Task: estimate the r2SCAN result for Sb on Si's site next to a vacancy of Si in diamond cubic Si (Fd-3m) (charge -1) (remark: such values missed their lab check; the ground state's spin is unsure; one k-point can split like atoms by about 0.3 eV; the frozen core may make Si's shifts 10 to 20% too large).
Answer: mean Si 2p BE shift vs. defect-free bulk in the initial-state approximation (2 atoms 2.8 Å from the defect centre, lower-valued of 2 groups at this distance) -0.41 eV, silicon 2p initial-state chemical shift in binding energy, referenced to the perfect lattice and averaged over the 4 atoms in the higher-valued of 2 distinct sets lying 2.8 Å from the centre of the defect -0.34 eV, average change in silicon 2p binding energy from its perfect-crystal value for 6 atoms 4.1 Å from the defect center (initial-state approximation) -0.38 eV and average change in silicon 2p binding energy from its perfect-crystal value for 6 atoms 4.7 Å from the defect center (initial-state approximation) -0.10 eV